First-principles data

antiparallel ZrSe₂ homobilayer with the stacking sequence AbC CbA, sites lettered from the bottom, anions in capitals by optB86b-vdW (remark: not checked against measurements; sensitive to the choice of valence shells) -> stacking energy ΔE_stack relative to the AbC AcB registry 69.27 meV per unit cell, van der Waals gap (distance between facing atomic planes) 3.566 Å